Computed values

Sr3GeO5 in P-43m was studied in r2SCAN, where its formation energy equals -2.73 eV per atom.
Within rVV10, Pt5S3Se5Te2 in P3m1 is found to have a formation energy of -0.35 eV per atom.
ZrAuGa in P63mc was studied in LDA, where its formation energy equals -0.70 eV per atom.
Ni3FeS4 in P-43m was studied in MACE-MPA-0 (machine-learned potential), where its formation energy equals -0.41 eV per atom.
Tl4HgCd3Cl4 in I-42m was studied in PET-OMat-S (machine-learned potential), where its formation energy equals -0.68 eV per atom.
Within LDA, BiLaSr2O6 in R-3 (remark: doubtful: it includes the strain energy of another functional's geometry) is found to have a formation energy of -2.69 eV per atom.
Mg5PbSe6 in C2/m was studied in LDA, where its formation energy equals -1.07 eV per atom.
Within PBEsol, CdK4As2 in R-3m is found to have a formation energy of -0.39 eV per atom.